When Pb4CdSe2STe2 (space group Cm, #8) is calculated with SevenNet-0 (machine-learned potential), the volume per atom is 29.9 Å³/atom.

We ran DFT-HSE06 on MgZrN2 (space group Pnma, #62) and found that its volume per atom is 13.2 Å³/atom.